Calculated properties

A Li interstitial next to Au at a substitutional site in Si (charge -1, spin 1/2, about C1 symmetry, nucleus: Si with 4 Si at 2.35 to 2.37 Å, 5.88 Å from the atom with the most spin) was studied in HSE06, where its net spin on the atom (in its Voronoi cell) equals 0.032 electrons, its net s spin on the atom (in its PAW sphere) equals 0.003 electrons, its net p spin on the atom (in its PAW sphere) equals 0.010 electrons and its net d spin on the atom (in its PAW sphere) equals 0.002 electrons. Sc on Hf's site next to W on Hf's site in monoclinic HfO2 (space group P21/c) (charge -1, spin 1, about C1 symmetry, nucleus: Hf with 7 O at 2.04 to 2.24 Å, 3.41 Å from the atom with the most spin) was studied in HSE06, where its net spin on the atom (in its Voronoi cell) equals 0.003 electrons and its net d spin on the atom (in its PAW sphere) equals 0.002 electrons. P on In's site next to a vacancy of In in zinc-blende InP (space group F-43m) (charge 0, spin 1/2, about Cs symmetry, nucleus: In with 4 P at 2.55 to 2.58 Å, 2.55 Å from the atom with the most spin, mean of 2 alike) was studied in PBEsol on HSE06 geometries (remark: a lower, rearranged state exists), where its net spin on the atom (in its Voronoi cell) equals 0.009 electrons. Within r2SCAN on HSE06 geometries, Ca on the Y site in bixbyite Y₂O₃ (charge 0, spin 1/2, on the Y site with 6 O at a mean 2.28 Å, about C1 symmetry, nucleus: Y with 6 O at 2.22 to 2.31 Å, 2.3 Å from the atom with the most spin) (remark: a lower, rearranged state exists) is found to have a net spin on the atom (in its Voronoi cell) of -0.011 electrons. Interstitial Ru in 4H-SiC (space group P63mc) (4H polytype, charge +1, spin 1/2, about Cs symmetry, nucleus: Ru with 6 Si at 2.14 to 2.63 Å and 6 C at 2.19 to 2.35 Å, part of the defect and with the most spin) was studied in r2SCAN on HSE06 geometries, where its net spin on the atom (in its Voronoi cell) equals 0.506 electrons. Within HSE06, Mg on the Zr site next to F on the O site in monoclinic ZrO₂ (space group P2₁/c) (charge 0, spin 1/2, on the O site with 3 Zr at a mean 2.09 Å, about C1 symmetry, nucleus: F with 1 Mg at 2.06 Å and 2 Zr at 2.16 to 2.26 Å, part of the defect, 2.74 Å from the atom with the most spin) (remark: this charge is never the stable one) is found to have a net spin on the atom (in its Voronoi cell) of 0.002 electrons and a net p spin on the atom (in its PAW sphere) of 0.002 electrons. Within PBEsol on HSE06 geometries, a H interstitial next to Te on the P site in gallium phosphide (GaP) (charge +1, spin 1/2, about Cs symmetry, nucleus: Ga with 3 P at 2.32 to 2.36 Å, 1 H at 2.61 Å and 1 Te at 2.66 Å, 3.69 Å from the atom with the most spin) (remark: this charge is never the stable one) is found to have a net spin on the atom (in its Voronoi cell) of 0.039 electrons. Within DD-PBE0 on HSE06 geometries, La on the Hf site next to C on the O site in ordered Hf₀.₅Zr₀.₅O₂ (space group Pc) (polar orthorhombic phase, Hf and Zr in alternate (001) planes, charge 0, spin 1/2, on the O site with 2 Hf and 2 Zr at a mean 2.19 Å, about C1 symmetry, nucleus: Hf with 6 O at 2.00 to 2.30 Å and 1 C at 2.17 Å, 2.17 Å from the atom with the most spin) (remark: this charge is never the stable one) is found to have a net spin on the atom (in its Voronoi cell) of 0.021 electrons. Within HSE06, Mn on Ga's site next to Sc on Ga's site in wurtzite GaN (space group P63mc) (charge +1, spin 3/2, about Cs symmetry, nucleus: Ga with 4 N at 1.93 to 1.98 Å, 3.25 Å from the atom with the most spin, mean of 2 alike) is found to have a net spin on the atom (in its Voronoi cell) of 0.005 electrons, a net s spin on the atom (in its PAW sphere) of 0.002 electrons, a net p spin on the atom (in its PAW sphere) of 0.002 electrons and a net d spin on the atom (in its PAW sphere) of 0.002 electrons. Vanadium on the Ti site in anatase TiO₂ (charge -1, spin 1, about C2v symmetry, nucleus: Ti with 6 O at 1.88 to 1.99 Å, 3.75 Å from the atom with the most spin, mean of 2 alike) was studied in PBEsol on HSE06 geometries, where its net spin on the atom (in its Voronoi cell) equals 0.039 electrons. Within PBEsol on HSE06 geometries, N on O's site in ZrSiO4 (space group I41/amd) (charge +2, spin 1/2, about C1 symmetry, nucleus: Si with 4 O at 1.60 to 1.78 Å, 2.58 Å from the atom with the most spin) (remark: a lower, rearranged state exists) is found to have a net spin on the atom (in its Voronoi cell) of 0.012 electrons. Within DD-PBE0 on HSE06 geometries, Bi on Si's site in beta-Si3N4 (space group P63/m) (charge -2, spin 1/2, about Cs symmetry, nucleus: Si with 4 N at 1.71 to 1.74 Å, 5.66 Å from the atom with the most spin, mean of 2 alike) is found to have a net spin on the atom (in its Voronoi cell) of 0.001 electrons. Within HSE06, vanadium on the Si site in Si₂N₂O (space group Cmc2₁) (charge -1, spin 1, about C1 symmetry, nucleus: Si with 1 O at 1.64 Å and 3 N at 1.67 to 1.74 Å, 3.2 Å from the atom with the most spin) is found to have a net spin on the atom (in its Voronoi cell) of 0.008 electrons, a net s spin on the atom (in its PAW sphere) of 0.002 electrons, a net p spin on the atom (in its PAW sphere) of 0.004 electrons and a net d spin on the atom (in its PAW sphere) of 0.002 electrons. Y on the Hf site next to F on the O site in HfSiO₄ (space group I4₁/amd) (charge +1, spin 1/2, about Cs symmetry, nucleus: Y with 7 O at 2.16 to 2.45 Å and 1 F at 2.30 Å, part of the defect, 2.45 Å from the atom with the most spin) was studied in DD-PBE0 on HSE06 geometries, where its net spin on the atom (in its Voronoi cell) equals -0.005 electrons. Within r2SCAN on HSE06 geometries, C on the N site next to B on the Al site in aluminum nitride (AlN) (charge +2, spin 1/2, about Cs symmetry, nucleus: N with 1 B at 1.51 Å and 3 Al at 1.92 to 2.00 Å, 2.57 Å from the atom with the most spin, mean of 2 alike) is found to have a net spin on the atom (in its Voronoi cell) of 0.027 electrons. Within PBEsol on HSE06 geometries, Cd on Sn's site in rutile SnO2 (space group P42/mnm) (charge -1, spin 1/2, about C2h symmetry, nucleus: Sn with 6 O at 1.98 to 2.08 Å, 3.89 Å from the atom with the most spin, mean of 2 alike) is found to have a net spin on the atom (in its Voronoi cell) of 0.000 electrons. Ni on the Si site in zinc blende Si₀.₅Ge₀.₅ (space group F4̄3m) (an ordered alloy, charge -1, spin 1/2, about Cs symmetry, nucleus: Ge with 1 Ni at 2.35 Å and 3 Si at 2.39 to 2.44 Å, 2.35 Å from the atom with the most spin, mean of 2 alike) was studied in DD-PBE0 on HSE06 geometries (remark: not the lowest state that a search found; not HSE06's ground state), where its net spin on the atom (in its Voronoi cell) equals 0.089 electrons. Within r2SCAN on HSE06 geometries, Mg on the B site next to C on the B site in BN (space group F4̄3m) (charge -1, spin 1/2, about C1 symmetry, nucleus: C with 3 N at 1.40 to 1.48 Å, part of the defect and with the most spin) (remark: this charge is never the stable one) is found to have a net spin on the atom (in its Voronoi cell) of 0.562 electrons. Ge on La's site next to a vacancy of La in hexagonal La2O3 (space group P-3m1) (charge -1, spin 1/2, about C1 symmetry, nucleus: La with 7 O at 2.33 to 2.73 Å, 2.59 Å from the atom with the most spin) was studied in r2SCAN on HSE06 geometries (remark: this charge is never the stable one), where its net spin on the atom (in its Voronoi cell) equals 0.010 electrons.